RPBE predicts that the Σ7 (321)[-111] symmetric tilt grain boundary in bcc Mo (remark: not checked against measurements) has a separation energy of 3.90 J m-2.

RPBE gives the (313) twin boundary in TiSi2 with the C54 structure (a, b, c in order of increasing length) (remark: not checked against measurements) a separation energy of 2.07 J m-2.